1. γ-Mg₂GeO₄, at 7.5 GPa: HLE17 (remark: doubtful) hole mass (harmonic mean over directions) 1.123 m_e
2. Fe₅Pb [P4/mmm, #123]: r2SCAN meta-GGA elastic constant C13 89.30 GPa, elastic constant C33 84.44 GPa, elastic constant C44 34.68 GPa, largest spin moment on one atom 2.937 μB, Poisson's ratio (Hill average) 0.360, longitudinal speed of sound in a polycrystal 3.799 km/s